Computed values

When electron-impact dissociative attachment of CH3F gas forming CH2F and H⁻ is calculated with ωB97M-V//ωB97X-D3(BJ) (remark: not checked against measurements), the 0 K thermochemical limit for the reaction is 3.51 eV.

We ran PBE0-D3(BJ)//ωB97X-D3(BJ) on electron-impact dissociative attachment of IrOI2 gas forming IrOI and I⁻ (remark: not checked against measurements; a ground state's spin is unsure) and found that its 0 K thermochemical limit for the reaction is -0.52 eV.

When electron-impact dissociative attachment of Ga(SiCl3)Cl2 gas forming Ga(SiCl3)Cl and Cl⁻ is calculated with PBE0-D3(BJ)//ωB97X-D3(BJ) (remark: not checked against measurements), the 0 K thermochemical limit for the reaction is 0.61 eV.

When the gas-phase dissociative electron attachment e⁻ + SnMe2(OMe) → SnMe2 + OCH3⁻ is calculated with r²SCAN-D4//ωB97X-D3(BJ) (remark: not checked against measurements), the 0 K thermochemical limit for the reaction is 0.87 eV.